SCAN0 run on Lu2BiSbO6 in R3, +0.5% biaxial strain in the (0001) plane finished: calculated min. direct gap = 5.240 eV
DD-RSH-CAM run on Ag2 Ba1 Ca1 F2 Te2 in P4mm, at 1 GPa finished: calculated min. direct gap = 2.730 eV
rev-vdW-DF2 run on Al3 As7 Ga4 in R3m finished: calculated min. direct gap = 0.761 eV
PBEsol+D3 run on Cu1 La2 Li1 O2 S2 in P-4m2, -0.8% biaxial strain in the (100) plane finished: calculated min. direct gap = 2.074 eV
HSE run on S2 Se4 Sn2 Zr1 in P-3m1 finished: calculated min. direct gap = 1.586 eV
HSE run on Ba2 O5 Sc2 in P4/mmm, on the lattice of Ba2In2O5 finished: calculated min. direct gap = 2.914 eV
GAM run on Al6P3AsSb2 in P3m1 finished: calculated min. direct gap = 0.599 eV
HSE run on In2 S2 Se2 Zn1 in P1, at 2 GPa finished: calculated min. direct gap = 2.235 eV